Computed values

We ran MACE-MPA-0 (machine-learned potential) on Zr<sub>4</sub>LiCu intermetallic (space group #65) (remark: without LO-TO splitting) and found that its maximum zone-center phonon frequency (no LO-TO splitting) is 390 cm⁻¹.
When Ti3AuN (space group Pm-3m) (+2% biaxial strain in the (001) plane) is calculated with PET-OMat-S (machine-learned potential), the average volume per atom is 15 Å³/atom.
We ran MACE-MPA-0+D3(BJ) (machine-learned potential) on ScBrI<sub>2</sub> (space group #12) (external pressure of 6 GPa) and found that its average volume per atom is 29 Å³/atom.
We ran PBEsol on the potassium lithium selenide KLiSe (space group #129) (external pressure of 3 GPa) and found that its computed VBM–CBM gap is 3.0 eV.